compound & space group & case & theory & remark & result & observed \\
\hline
CaRe$_2$O$_8$ & P$\bar{3}$m1 & - & LDA+U & doubtful: it relaxed to a cell whose proportions differ from the given one's by over 8% & average electron effective mass 1.70 m_0 & - \\
SnCd$_3$SSe$_3$ & R3m & at 1.5 GPa & rev-vdW-DF2 & - & atomic volume 23.5 A^3/atom & - \\
Ba3Ti2S6 & I4/mmm & -0.5% biaxial strain in the (001) plane & MACE-MPA-0 (machine-learned potential) & - & E$_{strain}$ 0.411 meV/atom; average in-plane stress (σ$_{xx}$ + σ$_{yy}$)/2 (tensile > 0) -0.509 GPa & - \\
D019 Ni$_3$In & - & - & HLE17 & - & magnetization M 0.04 Bohr magnetons per atom & - \\
rock-salt SnTe & - & -0.75% uniaxial strain along [001] & LDA & doubtful; without LO-TO splitting & highest Γ-point phonon frequency 39 cm^-1 & unstrained SnTe (rock salt, Fm-3m): zone-centre TO phonon = 3.2 meV (4 K) \\
Ta$_8$Pd & I4/mmm & - & r²SCAN & - & bulk modulus B 207 GPa & - \\
HfSnS4 & P3m1 & +4.5% uniaxial strain along [1-100] & LDA & - & computed band gap E$_g$ 0.89 eV & - \\
ordered ZnS$_{0.75}$Te$_{0.25}$ & P3m1 & - & GGA-PBEsol & - & ΔH$_f$ -0.66 eV atom⁻¹ & - \\